Computed values

* Sr2Mg(BO3)2 (C2/m): r²SCAN shifted to the HSE06 gap long-wavelength index of refraction 1.71, optical dielectric constant 2.94, index of refraction n for 589 nm light 1.73, static electronic birefringence 0.075, optical birefringence at 589 nm 0.078, Abbe value 68
* SrB2S4 (Cc): r²SCAN shifted to the HSE06 gap long-wavelength index of refraction 2.19, optical dielectric constant 4.80, index of refraction n for 589 nm light 2.27, static electronic birefringence 0.101, optical birefringence at 589 nm 0.111, Abbe value 20
* C14H10CuN6O4 (Cc): r²SCAN+rVV10 shifted to the HSE06 gap long-wavelength index of refraction 1.67, optical dielectric constant 2.80, index of refraction n for 589 nm light 1.70, static electronic birefringence 0.103, optical birefringence at 589 nm 0.109, Abbe value 34
* K3RhO4 (P-1): r²SCAN shifted to the HSE06 gap long-wavelength index of refraction 1.98, optical dielectric constant 3.90, index of refraction n for 589 nm light 2.16, static electronic birefringence 0.188, optical birefringence at 589 nm 0.355, lowest photon energy with direct absorption coefficient α_dir ≥ 1 μm⁻¹ 2.40 eV
* Rb4U3SnS12 (Im-3m): r²SCAN+rVV10 shifted to the HSE06 gap long-wavelength index of refraction 3.51, optical dielectric constant 12.3, index of refraction n for 589 nm light 2.15, lowest photon energy with direct absorption coefficient α_dir ≥ 1 μm⁻¹ 1.09 eV, computed absorption onset energy minus bandgap 0.03 eV, lowest photon energy with direct absorption coefficient α_dir ≥ 10 μm⁻¹ 1.13 eV
* Li4FeCrO6 (P1): r²SCAN+U shifted to the HSE06 gap long-wavelength index of refraction 2.30, optical dielectric constant 5.28, index of refraction n for 589 nm light 2.56, static electronic birefringence 0.411, optical birefringence at 589 nm 0.567, lowest photon energy with direct absorption coefficient α_dir ≥ 1 μm⁻¹ 2.35 eV
* WTeO6 (P21/c): r²SCAN shifted to the HSE06 gap long-wavelength index of refraction 2.22, optical dielectric constant 4.95, index of refraction n for 589 nm light 2.32, static electronic birefringence 0.017, optical birefringence at 589 nm 0.022, Abbe value 18
* Na2SrPbCl6 (R3): r²SCAN shifted to the HSE06 gap + SOC long-wavelength index of refraction 1.76, optical dielectric constant 3.10, index of refraction n for 589 nm light 1.80, static electronic birefringence 0.022, optical birefringence at 589 nm 0.025, Abbe value 25
* Sm3Cu3Sb4 (I-43d): r²SCAN shifted to the HSE06 gap (remark: 4f levels left out) long-wavelength index of refraction 4.66, optical dielectric constant 21.7, index of refraction n for 589 nm light 5.10, lowest photon energy with direct absorption coefficient α_dir ≥ 1 μm⁻¹ 0.75 eV, computed absorption onset energy minus bandgap 0.25 eV, lowest photon energy with direct absorption coefficient α_dir ≥ 10 μm⁻¹ 1.36 eV
* V2O2BrCl (Pmm2): r²SCAN+U+rVV10 shifted to the HSE06 gap long-wavelength index of refraction 2.03, optical dielectric constant 4.11, index of refraction n for 589 nm light 2.09, static electronic birefringence 0.105, optical birefringence at 589 nm 0.110, Abbe value 20
* RbTlBr2 (P4/mmm): r²SCAN+rVV10 shifted to the HSE06 gap long-wavelength index of refraction 2.07, optical dielectric constant 4.28, index of refraction n for 589 nm light 2.16, static electronic birefringence 0.003, optical birefringence at 589 nm 0.007, Abbe value 15
* Na2LiGaBr4 (Imma): r²SCAN+rVV10 shifted to the HSE06 gap long-wavelength index of refraction 1.92, optical dielectric constant 3.67, index of refraction n for 589 nm light 1.98, static electronic birefringence 0.015, optical birefringence at 589 nm 0.019, Abbe value 20
* NaPb2SbBr8 (P2/m): r²SCAN+rVV10 shifted to the HSE06 gap long-wavelength index of refraction 2.24, optical dielectric constant 5.00, index of refraction n for 589 nm light 2.41, static electronic birefringence 0.024, optical birefringence at 589 nm 0.064, Abbe value 7.8
* Na3MgIn3Br8 (R-3m): r²SCAN+rVV10 shifted to the HSE06 gap long-wavelength index of refraction 1.97, optical dielectric constant 3.87, index of refraction n for 589 nm light 2.05, static electronic birefringence 0.090, optical birefringence at 589 nm 0.096, Abbe value 15
* sodium trisulfide (C2/c): r²SCAN shifted to the HSE06 gap long-wavelength index of refraction 2.09, optical dielectric constant 4.36, index of refraction n for 589 nm light 2.19, static electronic birefringence 0.572, optical birefringence at 589 nm 0.669, lowest photon energy with direct absorption coefficient α_dir ≥ 1 μm⁻¹ 3.05 eV
* Cs3Pb2P7O21 (P-1): r²SCAN shifted to the HSE06 gap long-wavelength index of refraction 1.65, optical dielectric constant 2.72, index of refraction n for 589 nm light 1.67, static electronic birefringence 0.014, optical birefringence at 589 nm 0.015, Abbe value 54